First-principles data

amorphous SiO2 carrying 2.1 O-bound trimethylsilyl groups and 2.1 OH on each square nanometer, etch step (*O)3Si(OH) + HF(g) + HF(g) → (*O)3SiF + HF(g) + H2O(g) (HF replacing OH, with a second HF as the proton's relay), at the Si that starts bonded to O at 1.60, O at 1.61, O at 1.62 and O at 1.65 Å, whose 1.62 Å bond breaks, 1.45 nm² cell by r2SCAN+rVV10 (remark: not checked against measurements; one patch of a glass that a learned potential made; one site of one small amorphous model) => co-adsorption energy of both molecules before reaction (negative if bound) -1.18 eV, reaction energy (from the separated reactants to the separated products) -0.15 eV, reaction energy (from the separated reactants to the adsorbed products, before desorption) -1.26 eV, desorption energy of both gaseous products 1.11 eV